First-principles data

Li4GaF7 [F-43m] by HSE06 hybrid DFT -> calculated least direct gap 8.75 eV, calculated band gap with spin-orbit coupling 8.75 eV
Mn2AlCr3Se8 [R-3m, no. 166] by r2SCAN meta-GGA -> calculated least direct gap 1.20 eV
Na3Rh2US6 [C2/m, no. 12] by HSE06 hybrid DFT -> calculated least direct gap 0.34 eV
TlPuCl6 [R-3] by r2SCAN+U -> calculated least direct gap 1.13 eV, calculated band gap with spin-orbit coupling 0.96 eV